DFT results

Q: What does B2GP-PLYP-D3(BJ)//ωB97X-D3(BJ) give for gaseous CF3CF=CH2 (name: 2,3,3,3-tetrafluoropropene) (remark: not checked against measurements; the ion is at best metastable)?
A: The anion vertical detachment energy is 0.52 eV.